Computed values

Cu2HgSiS2Se2 in C2, substitutional boron impurity at the silicon site (BSi), 1/4 substitution by r2SCAN meta-GGA => substitution energy 1.2 eV
CdHg4As2I4 in P21, neutral As-on-Hg antisite (site 3 of 4), 44-atom cell, from the pure elements by GGA-PBEsol => defect formation energy 1.5 eV
Fe2Co3, (0001)-oriented slab, ~8 Å thick ({111} of the parent cubic lattice), outermost Co replaced by Ni by PBEsol+DMFT => computed band gap 0.0 eV
MgCd2Se3 in Imm2 by HSE06 hybrid DFT => energy of formation -1.0 eV per atom
paolovite (Pd2Sn) by mBEEF => density of states within about 0.4 eV of the Fermi level 0.329 states/eV per atom
Ruddlesden-Popper Ba2ZrO4 in I4/mmm, In substituting for Zr, 1 in 5 by r²SCAN+D3(BJ) => net spin moment of the cell 0.987 μB, largest spin moment on one atom 0.155 μB
CsIrS2 in P63/mmc by GGA-PBEsol => volume 22 Å³ per atom
TaNbC2 in P-6m2, B substituting for C (next to 3 Nb and 2 Ta), 1 in 16 by DFT-LDA (remark: doubtful: it includes the strain energy of another functional's geometry) => substitution energy 0.6 eV
SnPbGe4Si10 in Amm2 by optB88-vdW => computed band gap 0.4 eV
ZrV6Sn4 in C2/m, neutral N interstitial, 33-atom cell, from the pure elements by PET-MAD-S 1.6 (machine-learned potential) => defect formation energy -2.4 eV
Ag2SbS3 in Imm2 by r2SCAN meta-GGA => lattice constant a 4.645 Å, lattice constant b 11.95 Å, lattice constant c 5.218 Å, density 4.972 g/cm³, mean distance to the nearest neighbour 2.470 Å, shortest distance between two atoms 2.397 Å
Sr2ZrAlO6 in Fm-3m, substitutional tin impurity at the zirconium site (SnZr), 1/4 substitution by rev-vdW-DF2 => density of states within about 0.4 eV of the Fermi level 0.477 states/eV per atom
L12 TaRh3 (1 1 1) surface, 11.1-Å-thick slab by r²SCAN+SOC => surface energy 2.6 J/m²
RhCo2Ni2Al5 (1 0 1) surface in P4/mmm, 8.4-Å-thick slab by GGA-PBEsol => net moment 0.1 μB per atom
Pd3AuSn (0 0 1) surface in C2/c, 4.6-Å-thick slab by OFR2 (remark: doubtful: it includes the strain energy of another functional's geometry) => surface energy 1.2 J/m²
CaMnCl6 in C2 by rVV10 (remark: without LO-TO splitting) => top optical phonon 326 cm⁻¹
SrCu2O2 in I41/amd, substitutional platinum impurity at the copper site (PtCu), 1/12 substitution by GGA-PBEsol => substitution energy 1.1 eV
CaHgI2 in R-3m, (11-20) surface, 15.4 Å film by HSE06 hybrid DFT => surface energy 0.2 J/m²
MnFe2PtNi12 in I4/mmm, neutral Fe vacancy, 32-atom cell, from the pure elements by SevenNet-0 (machine-learned potential) => defect formation energy 1.3 eV
half-Heusler VRuSb in F-43m, (110) surface, 12.7 Å film by HSE06 hybrid DFT => computed band gap 0.6 eV
aluminium nitride in R3m, substitutional arsenic impurity at the nitrogen site (AsN) (site 2 of 5), 1/35 substitution by HSE06 hybrid DFT (remark: doubtful: two programs disagree under PBEsol) => substitution energy 5.2 eV
Be2Zn3SSe4 (0 1 0) surface in Cm, 7.6-Å-thick slab by WC => electron affinity 3.3 eV
SrHOCl in P63mc by DFT-LDA => computed widest gap near the Fermi level 4.730 eV, computed gap between filled and empty levels 4.730 eV
SrBi2O6 in P-31m, neutral H interstitial, 27-atom cell by r2SCAN meta-GGA => largest shift of a host atom 0.269 Å
LiCrBr4 in P2/m, 2D sheet, 3-layer by TASK => electron affinity 5.8 eV
ordered Ag3Si0.5Ge0.5Te4 in Pm by SG4 (remark: doubtful: it includes the strain energy of another functional's geometry) => energy of formation 0.0 eV per atom
iridium(IV) fluoride in Fdd2 by DFT-LDA => density of states within about 0.2 eV of the Fermi level 0.935 states/eV per atom
Mg2NiGa3 in Cmcm, (010) surface, 8.5 Å film by HSE06 hybrid DFT (remark: doubtful: it includes the strain energy of another functional's geometry) => surface energy 1.1 J/m²
Ba3NiO4 in R-3c, substitutional rhodium impurity at the nickel site (RhNi), 1/4 substitution by HSE06 hybrid DFT (remark: doubtful: the moment doesn't fit the electron count, so bands are partly filled on this k-mesh) => computed widest gap near the Fermi level 2.047 eV, computed gap between filled and empty levels 0.000 eV, net spin moment of the cell 6 μB, largest spin moment on one atom 1.521 μB
MgZr2Au3, (101)-oriented slab, ~12 Å thick ({301} of the parent tetragonal lattice), outermost Au replaced by Hg by HISS => density of states within about 0.2 eV of the Fermi level 0.601 states/eV per atom
ordered Ca2IrRhAl0.5Ga0.5 in C2 by GGA-PBEsol => longitudinal speed of sound in a polycrystal 4.551 km/s, transverse speed of sound in a polycrystal 2.379 km/s, elastic Debye temperature 292.1 K
Fe3Co5 in P3m1 by r2SCAN meta-GGA (remark: doubtful) => lowest optical phonon at the zone centre (negative if imaginary) -123.1 cm⁻¹